gas-phase dissociative electron attachment e⁻ + Si(OMe)3(OAc) → Si(OMe)2(OAc) + OCH3⁻ by PBE0-D3(BJ)//ωB97X-D3(BJ) (remark: not checked against measurements) → minimum energy thermochemically required for the reaction at 0 K 3.33 eV
gas-phase dissociative electron attachment e⁻ + MoO2Cl(NMe2) → MoO2(NMe2)⁻ + Cl by r²SCAN-D4//ωB97X-D3(BJ) (remark: not checked against measurements) → minimum energy thermochemically required for the reaction at 0 K 3.16 eV
dissociative ionization of gaseous RuF(CO) by electron impact to give RuF + CO⁺ + 2 e⁻ by B2GP-PLYP-D3(BJ)//ωB97X-D3(BJ) (remark: not checked against measurements) → minimum energy thermochemically required for the reaction at 0 K 16.14 eV
electron-impact fragmentation of ReO2Cl gas into the cation ReO2⁺ and the atomic anion Cl⁻ by CCSD(T)//ωB97X-D3(BJ) (remark: not checked against measurements; some of this molecule's thresholds have a large triples correction; a ground state's spin is unsure) → minimum energy thermochemically required for the reaction at 0 K 10.43 eV
gas-phase dissociative electron attachment e⁻ + Ge(CH2Ph)Cl3 → GeCl3 + CH2Ph⁻ by r²SCAN-D4//ωB97X-D3(BJ) (remark: not checked against measurements) → minimum energy thermochemically required for the reaction at 0 K 1.74 eV
the gas-phase dissociative electron attachment e⁻ + MoF5(NHtBu) → MoF4(NHtBu) + F⁻ by ωB97M-V//ωB97X-D3(BJ) (remark: not checked against measurements) → minimum energy thermochemically required for the reaction at 0 K -0.27 eV
GeI + Br⁺ + 2e⁻ channel in the electron ionization of gas-phase GeBrI by ωB97M-V//ωB97X-D3(BJ) (remark: not checked against measurements) → minimum energy thermochemically required for the reaction at 0 K 14.98 eV
the gas-phase ion-pair formation e⁻ + HfO(OH)2 → HfO(OH)⁺ + OH⁻ + e⁻ by r²SCAN-D4//ωB97X-D3(BJ) (remark: not checked against measurements) → minimum energy thermochemically required for the reaction at 0 K 10.73 eV